crystal & case & theory & result \\
\hline
Cd-substituted polar orthorhombic HfO$_{2}$ with Cd on 9.38% of cation sites and 4.69% of the O sites vacant to compensate it & stress-free, Hf$_{29}$Cd$_{3}$O$_{61}$ SQS supercell, one configuration & r2SCAN+rVV10 & effective coordination number of cadmium 5.6; average bond length l$_{av}$ of Cd 2.269 Å; effective coordination number of hafnium 6.5; average bond length l$_{av}$ of Hf 2.122 Å; effective coordination number of oxygen 3.4; average bond length l$_{av}$ of O 2.130 Å \\
Cd-doped, O-deficient tetragonal ZrO$_{2}$ (P42/nmc) with Cd on 3.12% of cation sites and compensating vacancies on 1.56% of O sites & stress-free, Zr$_{31}$CdO$_{63}$ SQS supercell, one configuration & r2SCAN+rVV10 & effective coordination number of cadmium 6.3; average bond length l$_{av}$ of Cd 2.298 Å; effective coordination number of zirconium 6.7; average bond length l$_{av}$ of Zr 2.154 Å; effective coordination number of oxygen 3.4; average bond length l$_{av}$ of O 2.157 Å \\